DFT results

Task: estimate the transition-state theory on rev-vdW-DF2//r2SCAN+rVV10 (no better than guessing on published processes) result for the initial uptake of (1,3-cyclohexadiene)(p-cymene)ruthenium after the inhibitor acetylacetone (enol) (100 Pa; a layer with a one-molecule gap in each cell wherever it stays) on pristine Ru(0001) against a methylated amorphous SiO$_{2}$ model of SiOCH bearing 2.8 Si-CH$_{3}$ and 1.4 OH groups per nm² (gas-phase precursor at a pressure of 10 Pa) (remark: this method missed its lab check on sticking probabilities; first steps on ideal surfaces, not a film's selectivity; one patch of a glass that a learned potential made; the limits are for a further step that takes 1 s or no time; the slab may have a lower form; this approach missed its lab check on selectivity; uptake on Ru(0001) is rough; uptake on SiOCH may be too low).
Answer: lower estimate of log10 of the relative uptake rate, Ru(0001) vs. SiOCH, at T = 150 °C 4.0, lower estimate of log10 of the relative uptake rate, Ru(0001) vs. SiOCH, at T = 250 °C 3.3, lower estimate of log10 of the relative uptake rate, Ru(0001) vs. SiOCH, at T = 350 °C 2.8, upper end of the range of log10(rate on Ru(0001) / rate on SiOCH) for uptake at 150 °C 10.3, upper end of the range of log10(rate on Ru(0001) / rate on SiOCH) for uptake at 250 °C 10.9 and upper end of the range of log10(rate on Ru(0001) / rate on SiOCH) for uptake at 350 °C 11.3